rev-vdW-DF2 predicts that the elementary step cyclo[C(C(CH3)2)CH(O)CHC(CH2)CHCH]* + O* -> cyclo[C(C(CH2)(CH3))CH(O)CHC(CH2)CHCH]* + OH* on the Ru(0001) surface (remark: this method missed its lab check) has a ΔE‡ from the separately adsorbed reactants of 1.01 eV.
r²SCAN+rVV10//rev-vdW-DF2 gives the reaction of adsorbed SiF with adsorbed H to form adsorbed HF and adsorbed Si on molybdenum (110) (remark: the same calculation in rev-vdW-DF2 missed its lab check) a ΔE‡ from the separately adsorbed reactants of 2.79 eV.